First-principles data

According to r²SCAN+D3(BJ), Ti2VReS8 (Imm2, #44) has a frequency of the lowest Γ-point optical mode (negative values denote imaginary frequencies) of 29.50 1/cm.
At the vdW-DF-cx level, Nb3WFe2 (P4/mmm, #123) (ferromagnetic) shows a magnetic moment of 0.32 μB per atom.